DFT results

Within PBEsol, the (001) facet of Zr2NiCu (P21/m, No. 11) (11.9 Å film) is found to have an electronic DOS in a window of about ±0.2 eV centered on the Fermi energy of 1.060 states/eV per atom.
A (100) film of Ca3Mg2Al7 (about 14 Å thick (on the ordered crystal's own axes), with Ga for the outermost Al) was studied in HSE06 (remark: doubtful: a label or description may not fit the structure that was computed), where its work function Φ equals 3.36 eV.
Within PBEsol, RuCoCu (P-3m1, No. 164) is found to have a B_0 of 233 GPa.
YScIn2N4 (I-4m2, No. 119) was studied in PET-OMAD-S (machine-learned potential), where its softest optical mode frequency at q = 0 (negative if unstable) equals 127.2 cm^-1.
Within r2SCAN, S_O in MgLa2YO (P4/mmm, No. 123) (1 in 6) (remark: doubtful) is found to have an energy of substitution of 2.31 eV.
P_N in Hf4BN2 (Cmcm, No. 63) (1 in 12) was studied in r2SCAN, where its a-axis length equals 3.293 angstrom, its length of lattice vector b equals 10.64 angstrom, its c-axis lattice parameter equals 11.14 angstrom, its mean distance between the dopant and its 6 nearest neighbours equals 2.433 angstrom and its atomic volume change ΔΩ/Ω_0 equals 2.518 %.
Within PBEsol, Pd_Pt (site 1 of 4) in Mg2ZrPt9 (P4/mmm, No. 123) (1 in 18) is found to have an energy of substitution of 0.23 eV.
Within SG4, O_i× in TiW7 (P4/mmm, No. 123) (32-atom cell) is found to have an electronic DOS in a window of about ±0.4 eV centered on the Fermi energy of 0.454 states/eV per atom.
Within HSE06, the (10-10) facet of V2ZnN (P63/mmc, No. 194) (9.9 Å film) is found to have an electronic DOS in a window of about ±0.2 eV centered on the Fermi energy of 0.338 states/eV per atom.
Within PBEsol+U, Ni_Ge in kesterite-type CZGS (1 in 5) is found to have a net μ_spin per cell of 2 μ_B and a largest atomic spin magnetic moment of 1.342 μ_B.
Within HSE06, a neutral S vacancy (next to 1 Nb and 2 Sn) in NbMoSn2S8 (Pmm2) (24-atom cell) is found to have an electronic DOS in a window of about ±0.4 eV centered on the Fermi energy of 0.164 states/eV per atom.
MgPd14Sb (P4/mmm) was studied in r2SCAN, where its electronic DOS in a window of about ±0.4 eV centered on the Fermi energy equals 1.087 states/eV per atom.
The (001) facet of FePt3Ga (C2/c, No. 15) (6.6 Å film) was studied in PBEsol+DMFT, where its highest long-lived on-site d-electron moment in the paramagnetic (PM) phase equals 2.926 μ_B and its maximum equal-time d-shell moment equals 3.061 μ_B.
Within r2SCAN, Ti2Ta4Nb (P-1) is found to have an a-axis length of 2.849 angstrom, a length of lattice vector b of 7.129 angstrom, a c-axis lattice parameter of 7.183 angstrom, a density of 12.17 g/cm3, an average nearest-neighbor distance ⟨d_NN⟩ of 2.802 angstrom and a minimum distance between any two atoms of 2.793 angstrom.
The (100) surface of CaLa2ThN4 (I4/mmm) (7.7 Å film) was studied in HSE06, where its theoretical bandgap energy equals 2.03 eV.
The (100) facet of PdNi4 (C2/m, No. 12) (10.8 Å film) was studied in r2SCAN, where its theoretical bandgap energy equals 0.00 eV.